First-principles data

At the r²SCAN level, ScNi4Ag (F-43m) shows a density of states within about 0.2 eV of the Fermi energy of 1.046 states/eV per atom, a G_VRH of 82.21 GPa, a Young's modulus (Voigt–Reuss–Hill average) of 212.0 GPa, a stiffness matrix element C11 of 264.0 GPa, a stiffness matrix element C12 of 119.5 GPa and a stiffness matrix element C44 of 89.63 GPa.
According to PBEsol, tetragonal V2Ir3Ga (P4/mmm) has a density of states within about 0.2 eV of the Fermi energy of 0.799 states/eV per atom, a G_VRH of 127.5 GPa, a Young's modulus (Voigt–Reuss–Hill average) of 331.9 GPa, a stiffness matrix element C11 of 518.2 GPa, a stiffness matrix element C12 of 125.2 GPa and a stiffness matrix element C13 of 209.8 GPa.
According to r²SCAN, rhombohedral perovskite LaCuO3 (under uniaxial strain of +2.4% in the [0001] direction, other dimensions fixed) has a density of states within about 0.2 eV of the Fermi energy of 0.265 states/eV per atom, a strain energy Es of 5.872 meV per atom and a uniaxial stress σ (positive in tension) of 6.619 GPa.
At the BLYP level, orthorhombic BaAg2MoS4 (I222) (remark: not the ground state) shows a density of states within about 0.2 eV of the Fermi energy of 0.208 states/eV per atom, a spin polarization around the Fermi energy of 48.29 % and a largest single-site spin moment (m_max) of 1.313 μB.
At the HSE06 level, Hf4W (I4/m) shows a density of states within about 0.2 eV of the Fermi energy of 0.891 states/eV per atom.
According to r2SCAN+SOC, Ca2Ag3Ga (Cm) has a density of states within about 0.2 eV of the Fermi energy of 0.520 states/eV per atom.
At the r²SCAN level, tetragonal Zr3Au2Ga (P4/mmm) shows a density of states within about 0.2 eV of the Fermi energy of 0.799 states/eV per atom, a polarization-averaged intraband plasma energy of 5.276 eV, an ωp (basal plane) of 6.060 eV, a ħω_p,c of 3.170 eV, a ρ0λ averaged over transport directions of 10.05 10⁻¹⁶ Ω m² and a ρλ figure of merit for basal-plane transport of 7.429 10⁻¹⁶ Ω m².
At the optB88-vdW level, cubic Li2AuSi (F-43m) shows a density of states within about 0.2 eV of the Fermi energy of 0.263 states/eV per atom and a ⟨vF⟩ of 9.428 10⁵ m/s.
At the rev-vdW-DF2 level, tetragonal Pt2Pd3 (I4/mmm) shows a density of states within about 0.2 eV of the Fermi energy of 1.921 states/eV per atom.
According to vdW-DF2, trigonal WV5N3 (P3m1) has a density of states within about 0.2 eV of the Fermi energy of 0.808 states/eV per atom.
At the PBEsol level, tetragonal ZrNbSi2Sb2 (P4mm) shows a density of states within about 0.2 eV of the Fermi energy of 0.281 states/eV per atom, a G_VRH of 98.39 GPa, a Young's modulus (Voigt–Reuss–Hill average) of 236.2 GPa, a stiffness matrix element C11 of 224.6 GPa, a stiffness matrix element C12 of 79.05 GPa and a stiffness matrix element C13 of 83.35 GPa.
At the LDA (VWN) level, tetragonal Nd2PSb (P4/mmm) (using the La2PSb cell parameters) shows a density of states within about 0.2 eV of the Fermi energy of 8.251 states/eV per atom, a ⟨vF⟩ of 0.247 10⁵ m/s, a spin polarization around the Fermi energy of 97.73 % and a largest single-site spin moment (m_max) of 3.173 μB.
At the r²SCAN level, orthorhombic TiNiB (Cmcm) shows a density of states within about 0.2 eV of the Fermi energy of 0.563 states/eV per atom, a polarization-averaged intraband plasma energy of 4.335 eV and a ρ0λ averaged over transport directions of 10.47 10⁻¹⁶ Ω m².
According to rSCAN, tetragonal CaPdNiP2 (I-4m2) (under uniaxial strain of +3.6% in the [001] direction, other dimensions fixed) has a density of states within about 0.2 eV of the Fermi energy of 0.466 states/eV per atom.
According to PBEsol, La2NiZnSi2 (Pmm2) (on the lattice of Y2NiZnSi2) has a density of states within about 0.2 eV of the Fermi energy of 0.689 states/eV per atom, a polarization-averaged intraband plasma energy of 3.011 eV and a ρ0λ averaged over transport directions of 18.56 10⁻¹⁶ Ω m².
According to r²SCAN, TiCoCuGa (F-43m) (at 4 GPa) has a density of states within about 0.2 eV of the Fermi energy of 0.864 states/eV per atom and a ⟨vF⟩ of 2.552 10⁵ m/s.
At the r2SCAN+rVV10 level, trigonal Hf2SSe2Te (P3m1) shows a density of states within about 0.2 eV of the Fermi energy of 0.130 states/eV per atom.
According to vdW-DF3-opt2, rock-salt InSe has a density of states within about 0.2 eV of the Fermi energy of 0.510 states/eV per atom and a ⟨vF⟩ of 8.227 10⁵ m/s.
According to HSE06, tetragonal VNi2Si2 (I4/mmm) has a density of states within about 0.2 eV of the Fermi energy of 0.247 states/eV per atom, a spin polarization around the Fermi energy of -33.81 %, a stiffness matrix element C11 of 133.2 GPa, a stiffness matrix element C12 of 212.6 GPa, a stiffness matrix element C13 of 139.7 GPa and a stiffness matrix element C33 of 343.9 GPa.
At the HSE06 level, L12 Ni3Ge (-4.5% biaxial strain in (111), no Poisson relaxation) (remark: doubtful: the average over energy may be far from the value at the Fermi level itself, and can even change the other way) shows a density of states within about 0.2 eV of the Fermi energy of 0.314 states/eV per atom.
According to r²SCAN, LaNiAgGa (R3m) has a density of states within about 0.2 eV of the Fermi energy of 0.691 states/eV per atom and a ⟨vF⟩ of 3.796 10⁵ m/s.
According to PBEsol, MgAg6Al (P-6m2) has a density of states within about 0.2 eV of the Fermi energy of 0.322 states/eV per atom.
According to r²SCAN, tetragonal TiZn2Si (P4/mmm) (+2% (001) biaxial strain) has a density of states within about 0.2 eV of the Fermi energy of 0.282 states/eV per atom, a ⟨vF⟩ of 6.599 10⁵ m/s, a strain energy Es of 9.441 meV per atom and an average in-plane stress (tensile positive) of 5.087 GPa.
According to HSE06, LuCuGe (P63mc) has a density of states within about 0.2 eV of the Fermi energy of 0.093 states/eV per atom, a G_VRH of 67.89 GPa, a Young's modulus (Voigt–Reuss–Hill average) of 165.2 GPa, a stiffness matrix element C11 of 202.0 GPa, a stiffness matrix element C12 of 68.10 GPa and a stiffness matrix element C13 of 55.41 GPa.
At the WC level, SrAlO3 (Pm-3m) (+4.5% shear strain between [110] and [001]) shows a density of states within about 0.2 eV of the Fermi energy of 0.724 states/eV per atom, a strain energy Es of 5.214 meV per atom and a shear stress of 3.567 GPa.
According to LDA, cubic NiIn2 (Fm-3m) has a density of states within about 0.2 eV of the Fermi energy of 0.418 states/eV per atom and a ⟨vF⟩ of 10.12 10⁵ m/s.
According to LDA, V (Pm-3n) has a density of states within about 0.2 eV of the Fermi energy of 1.362 states/eV per atom and a total energy with respect to the body-centered cubic phase of 63.06 meV per atom.
At the PBEsol level, tetragonal PtZn2 (I4/mmm) shows a density of states within about 0.2 eV of the Fermi energy of 0.384 states/eV per atom, a ⟨vF⟩ of 6.911 10⁵ m/s, a polarization-averaged intraband plasma energy of 7.054 eV, an ωp (basal plane) of 6.186 eV, a ħω_p,c of 8.528 eV and a ρ0λ averaged over transport directions of 9.186 10⁻¹⁶ Ω m².
At the r²SCAN level, orthorhombic TiMoPtNi (Pmmm) shows a density of states within about 0.2 eV of the Fermi energy of 0.713 states/eV per atom, a ⟨vF⟩ of 4.008 10⁵ m/s, a polarization-averaged intraband plasma energy of 5.296 eV and a ρ0λ averaged over transport directions of 9.343 10⁻¹⁶ Ω m².
At the PBEsol level, hexagonal ScPt2Zn3 (P6/mmm) (+0.5% (0001) biaxial strain) shows a density of states within about 0.2 eV of the Fermi energy of 0.551 states/eV per atom, a strain energy Es of 0.645 meV per atom and an average in-plane stress (tensile positive) of 1.213 GPa.
At the rev-vdW-DF2 level, tetragonal TaAu (P4/nmm) shows a density of states within about 0.2 eV of the Fermi energy of 0.788 states/eV per atom and a ⟨vF⟩ of 5.043 10⁵ m/s.
According to r2SCAN+D3(BJ), NaSbS3 (Cmc21) (remark: doubtful: it relaxed to a cell whose proportions differ from the given one's by over 8%) has a density of states within about 0.2 eV of the Fermi energy of 0.258 states/eV per atom.